Simulation summary

Task: estimate the r²SCAN result for amorphous-phase Ta$_{50}$C$_{25}$N$_{25}$ (without spin polarization, covalent radii sum plus 0.45 Å tolerance for neighbours) (remark: a learned potential made the glass).
Answer: average C-C CN 0.21, average coordination number of C by Ta 5.48, average coordination number of N by Ta 4.87, average coordination number of Ta by C 2.74, average coordination number of Ta by N 2.43 and average Ta-Ta CN 10.38